First-principles data

| Crystal | Theory | Remark | Harmonic free energy of adsorption at 10 Pa and 200 °C [eV] | Harmonic free energy of adsorption at 10 Pa and 300 °C [eV] | Harmonic free energy of adsorption at 10 Pa and 400 °C [eV] |
|---|---|---|---|---|---|
| BH3 adsorbed on Mo(321) | optB88-vdW//rev-vdW-DF2 | the same calculation in rev-vdW-DF2 missed its lab check on binding energies | -1.51 | -1.26 | -1.02 |